Computed values

Cd4STe4Zn (space group Cm) by PET-OMAD-S (machine-learned potential) → bulk modulus 44 GPa
Ta2Ti2W3 (space group R-3m) by PET-OMat-S (machine-learned potential) → bulk modulus 190 GPa
CoHfIrZr (space group F-43m) by PBEsol (remark: not the ground state) → bulk modulus 185 GPa
ordered W0.5Mo2.5Al (space group P-4m2) by PET-OMat-S (machine-learned potential) → bulk modulus 220 GPa